formula  space group  case  functional  remark  result
chalcopyrite CuInS2  -  Te at the Cu position (Te_Cu), substituted fraction x = 1/8  PBEsol  -  calculated energy of the lowest unoccupied state relative to the highest occupied state 0.000 eV
triclinic RbK3Sn2I12  P1  -  PBEsol+D3(BJ)  -  ΔE_mix vs. P21/c K2SnI6 and P21/c Rb2SnI6 2.267 meV atom⁻¹
monoclinic GaAl5As3Sb3  Cm  neutral vacancy on the Sb sublattice (V_Sb) (site 3 of 3), supercell size: 24 atoms  PBEsol  doubtful: it relaxed to a cell whose proportions differ from the given one's by over 8%  cell spin magnetic moment 0.332 μ_B; largest local magnetic moment (spin contribution) 0.032 μ_B
orthorhombic MgHg2Te3(1 0 0) slab  Cmc21  slab thickness = 13.7 Å  TM  doubtful: it includes the strain energy of another functional's geometry  surface energy per unit area 0.14 J/m²
Fe2AlGe  Fm-3m  Zn substituting for Fe, 1 in 16  r2SCAN  doubtful: the cells may be in different spin or electronic states, so their differences needn't come from the stated change  substitution energy E_sub 0.22 eV
tetragonal La2Rh4Ge3Si  P-4m2  -  r²SCAN+D3(BJ)-ATM  -  electronic DOS in a window of about ±0.4 eV centered on the Fermi energy 0.567 states/eV per atom
Zn3SeTe2  Cc  (010) surface, 12.6 Å film  LDA  -  electron affinity (EA) 3.92 eV
orthorhombic LaCuO3  Imma  neutral vacancy on the O sublattice (V_O) (5-fold site), vs. pure elements, 40 atoms/cell  PBEsol  -  formation energy E_f 1.29 eV
rhombohedral MgIn2GeO6  R3  neutral vacancy on the In sublattice (V_In) (site 2 of 2), supercell size: 40 atoms  RS-DDH  doubtful  calculated width of the largest electronic gap close to E_F 1.948 eV
monoclinic PtCo2CuRuAl5  Cm  -  PET-OMat-S (machine-learned potential)  -  E_form -0.48 eV/atom
tetragonal BaMnP(1 0 0) slab  P4/nmm  slab thickness = 3.8 Å  HSE06  doubtful  spin polarisation of the electronic states near the Fermi level 27.47 %
trigonal Y2ScN3  P-3m1  -  PBEsol  without LO-TO splitting  highest phonon wavenumber at q = 0 (without LO–TO splitting) 586 cm^-1
TaWC2  P-6m2  (11-20) surface, 5.9 Å film  HSE06  -  calculated bandgap 0.00 eV
trigonal Mo2V2S3Te5  P3m1  neutral vanadium-on-Te antisite (site 5 of 5), supercell size: 36 atoms  rVV10  -  mean outward NN displacement Δr around the defect 0.104 Å; largest displacement magnitude among host-lattice atoms 0.420 Å
W4Rh5Zn  P4/mmm  (101) surface, 5.4 Å film  r²SCAN+SOC  -  electronic DOS in a window of about ±0.2 eV centered on the Fermi energy 0.893 states/eV per atom
monoclinic Cu7Al3  C2/m  -  r²SCAN+D4  -  electronic DOS in a window of about ±0.2 eV centered on the Fermi energy 0.248 states/eV per atom